| Crystal | Space group | Functional | Elastic shear modulus [GPa] | Modulus of elasticity [GPa] |
|---|---|---|---|---|
| trigonal HfGa$_{4}$C$_{4}$ | P$\bar{3}$m1 | DFT (r2SCAN) | 120 | 289 |
| 2H-BaNiO3 | P63/mmc | r2SCAN+U+rVV10 | 33 | 91 |